First-principles data

cluster of 3 Sb atoms on freestanding single-layer MoS2 with one S vacancy per 16 top-layer S sites, lowest form found, unreacted with the surface | r2SCAN+rVV10 (remark: this method missed its lab check) | average energy per atom needed to remove all atoms of the cluster from the surface to vacuum as free atoms 2.42 eV
a 3-atom Pt cluster on Si(111), with one H on each top Si atom, lowest form found, including any reaction with the surface | rev-vdW-DF2 (remark: the same calculation in r2SCAN+rVV10 missed its lab check; it reacts with the surface, and a lower structure may well be missing; the program warned about an electronic state) | average energy per atom needed to remove all atoms of the cluster from the surface to vacuum as free atoms 5.04 eV